Within RPBE-D3//r2SCAN+rVV10, HNMe2 adsorbed on Si(111), with one OH on each top Si atom (coverage 0.87 per nm², intact) (remark: not checked against measurements; an idealized termination) is found to have a ΔE_ads (negative means binding) of -0.84 eV.
HI adsorbed on Ru(0001) precovered with 2.0 CH2CHCHCH2 per nm² (1.02 nm² cell) was studied in optB88-vdW//rev-vdW-DF2 (remark: the same calculation in rev-vdW-DF2 missed its lab check on clean surfaces), where its binding energy to the surface (negative if bound) equals -0.69 eV.
Within rev-vdW-DF2, HCHO adsorbed on Ir(111) precovered with 2.5 Me-amd per nm² (1.61 nm² cell, Me-amd: N,N'-dimethylacetamidinate) (remark: this method missed its lab check on clean surfaces) is found to have a binding energy to the surface (negative if bound) of -1.11 eV.